[binary-encounter-Bethe (BEB) theory on G0W0 levels//ωB97X-D3(BJ)] gaseous RuMeCl2, name: dichloro(methyl)ruthenium (remark: not checked against measurements): 70 eV total electron ionisation (EI) cross-section = 15.9 Å², 100 eV total electron ionisation (EI) cross-section = 15.4 Å², 200 eV total electron ionisation (EI) cross-section = 12.1 Å², 500 eV total electron ionisation (EI) cross-section = 7.07 Å², 1000 eV total electron ionisation (EI) cross-section = 4.28 Å²
[binary-encounter-Bethe (BEB) theory on G0W0 levels//ωB97X-D3(BJ)] gaseous RuH3, name: ruthenium trihydride (remark: not checked against measurements): 70 eV total electron ionisation (EI) cross-section = 8.26 Å², 100 eV total electron ionisation (EI) cross-section = 7.95 Å², 200 eV total electron ionisation (EI) cross-section = 6.30 Å², 500 eV total electron ionisation (EI) cross-section = 3.72 Å², 1000 eV total electron ionisation (EI) cross-section = 2.26 Å²
[binary-encounter-Bethe (BEB) theory on G0W0 levels//ωB97X-D3(BJ)] gaseous BFI2, name: fluorodiiodoborane (remark: not checked against measurements): 70 eV total electron ionisation (EI) cross-section = 13.0 Å², 100 eV total electron ionisation (EI) cross-section = 12.2 Å², 200 eV total electron ionisation (EI) cross-section = 9.19 Å², 500 eV total electron ionisation (EI) cross-section = 5.22 Å², 1000 eV total electron ionisation (EI) cross-section = 3.13 Å²
[binary-encounter-Bethe (BEB) theory on Hartree-Fock orbitals with an ωB97M-V threshold] gaseous BCl2(NC4H8), name: dichloro(pyrrolidino)borane (remark: not checked against measurements): 70 eV total electron ionisation (EI) cross-section = 19.0 Å², 100 eV total electron ionisation (EI) cross-section = 18.6 Å², 200 eV total electron ionisation (EI) cross-section = 14.7 Å², 500 eV total electron ionisation (EI) cross-section = 8.61 Å², 1000 eV total electron ionisation (EI) cross-section = 5.21 Å²
[binary-encounter-Bethe (BEB) theory on G0W0 levels//ωB97X-D3(BJ)] gaseous Nb(NtBu)(OH)3, name: (tert-butylimido)trihydroxoniobium (remark: not checked against measurements): 70 eV total electron ionisation (EI) cross-section = 24.6 Å², 100 eV total electron ionisation (EI) cross-section = 24.4 Å², 200 eV total electron ionisation (EI) cross-section = 19.8 Å², 500 eV total electron ionisation (EI) cross-section = 11.9 Å², 1000 eV total electron ionisation (EI) cross-section = 7.27 Å²
[binary-encounter-Bethe (BEB) theory on G0W0 levels//ωB97X-D3(BJ)] gaseous NiCpF, name: (cyclopentadienyl)fluoronickel (remark: not checked against measurements): 70 eV total electron ionisation (EI) cross-section = 15.0 Å², 100 eV total electron ionisation (EI) cross-section = 15.3 Å², 200 eV total electron ionisation (EI) cross-section = 13.2 Å², 500 eV total electron ionisation (EI) cross-section = 8.47 Å², 1000 eV total electron ionisation (EI) cross-section = 5.35 Å²
[binary-encounter-Bethe (BEB) theory on G0W0 levels//ωB97X-D3(BJ)] gaseous MnI(CO)3, name: tricarbonyliodomanganese (remark: not checked against measurements; a ground state's spin is unsure): 70 eV total electron ionisation (EI) cross-section = 16.8 Å², 100 eV total electron ionisation (EI) cross-section = 17.0 Å², 200 eV total electron ionisation (EI) cross-section = 14.4 Å², 500 eV total electron ionisation (EI) cross-section = 8.93 Å², 1000 eV total electron ionisation (EI) cross-section = 5.55 Å²
[binary-encounter-Bethe (BEB) theory on G0W0 levels//ωB97X-D3(BJ)] gaseous SbCl2(NHMe), name: dichloro(methylamido)antimony (remark: not checked against measurements): 70 eV total electron ionisation (EI) cross-section = 17.0 Å², 100 eV total electron ionisation (EI) cross-section = 16.2 Å², 200 eV total electron ionisation (EI) cross-section = 12.4 Å², 500 eV total electron ionisation (EI) cross-section = 7.06 Å², 1000 eV total electron ionisation (EI) cross-section = 4.22 Å²